Calculated properties

Task: estimate the DFT (r2SCAN) result for a Zn atom (bonded to 4 O; 3.99 Å from the defect) at an O vacancy with one H 2.6 Å away (charge -1; as H on metal; the missing O was bonded to 1 Ga and 3 Zn; the metals nearest to the vacant site are Ga at 1.5 Å, Zn at 1.7 Å, Zn at 1.8 Å, Zn at 3.0 Å and Ga at 3.3 Å) in a-In–Ga–Zn–O with cation ratio In:Ga:Zn = 1:3:2 (remark: such values missed their lab check; a learned potential made the glass; metals trap two of the electrons, and in HSE06 such forms are almost never as stable as charge +1).
Answer: electric quadrupole interaction constant C_Q(⁶⁷Zn) 23.6 MHz and asymmetry parameter η of the electric field gradient tensor 0.77

Task: estimate the HSE06 ΔSCF on r2SCAN+rVV10 geometries result for a surface Hf atom (bonded to 5 O, and to O of the adsorbate; 1.9 Å below the adsorbate-free surface's top heavy atom) beside reacted H2O (split into OH (on Hf) and H (on O)) on pristine am-HfO2 surface (at a coverage of 0.84/nm²) (remark: its lab check passed, but had no case like this; one small patch, and a learned potential made the glass; other products may be lower; less sure for a transition metal in a compound).
Answer: ΔEB(Hf 4f7/2) relative to the substrate line -0.12 eV

Task: estimate the BEEF-vdW on rescaled rev-vdW-DF2 geometries result for subsurface interstitial N in stepped Rh(211) (1.4 N nm⁻², minimum-energy subsurface site no deeper than 2.15 Å) (remark: the same calculation in rev-vdW-DF2 missed its lab check on pure metals).
Answer: formation energy of absorbed N from gas-phase NH3 with 3/2 H2(g) as by-product (negative means exothermic) 1.55 eV and energy with respect to surface-adsorbed N 1.24 eV

Q: What does LAK on r2SCAN geometries give for a Zn atom (neighbours O at 1.91, 2.00, 2.07 and 2.41 Å; H at 1.65 Å; nearest metal Zn at 2.86 Å; 1.65 Å from the defect) at an O vacancy with one H 3.7 Å away (charge -1; as H on metal; the missing O was bonded to 4 Zn; the metals nearest to the vacant site are Zn at 1.3 Å, Zn at 1.7 Å, Zn at 1.7 Å, Zn at 2.8 Å and In at 3.3 Å) in amorphous oxide of In and Zn in the atomic ratio 1:3 (remark: such values missed their lab check; a learned potential made the glass; it may ionize in a larger cell; metals trap two of the electrons, and in HSE06 such forms are almost never as stable as charge +1; includes a lasting rearrangement of the glass)?
A: The electric quadrupole interaction constant C_Q(⁶⁷Zn) is 18.6 MHz and the asymmetry parameter η of the electric field gradient tensor is 0.60.

Q: What does PBE0-D3(BJ)//ωB97X-D3(BJ) (ωB97X-V for some structures) give for the gas-phase oxidative addition Ru(PhEt) + Cl2 → Ru(PhEt)Cl2 (PhEt: ethylbenzene) (remark: the same calculation in ωB97M-V missed its lab check on transition metals' reaction enthalpies)?
A: The molar reaction enthalpy ΔrH at T = 298 K is -504.9 kJ mol⁻¹.

Task: estimate the r2SCAN+rVV10 result for the reaction Si-O + HBr → Si-Br + H-O of one molecule with one Si-O bond in a-Si4O5N2 (a single typical 1.66 Å bond between the attacked Si (bound to 3 O, 1 N) and the leaving O (bound to 2 Si, bond angle 93°)) (remark: a learned potential made the glass).
Answer: calculated Γ-point band gap of the cell before the molecule is introduced 3.99 eV and calculated supercell band gap at Γ with the unreacted molecule nearby 4.02 eV

Q: What does a collision-limit estimate on ωB97M(2)//PBE0-D3(BJ) give for the gas-phase reaction Mo(CO)5(NMe3) → Mo(CO)5 + NMe3 (remark: not checked against measurements)?
A: The upper-bound log10 k(p→∞) at 200 °C, with k in s⁻¹ is 2.9.

Task: estimate the harmonic transition-state theory on RPBE//rev-vdW-DF2 result for the reaction TiO(CH3CH(CH3)O)* → Ti(CH3CH(CH3)O)* + O* on N/Ti-terminated TiN(100).
Answer: log10 of the forward rate constant in s⁻¹ at 200 °C -12.2, log10 of the forward rate constant in s⁻¹ at 300 °C -7.8, log10 of the forward rate constant in s⁻¹ at 400 °C -4.6 and log10 kb (s⁻¹ per site, unit coverages) at 300 °C 10.6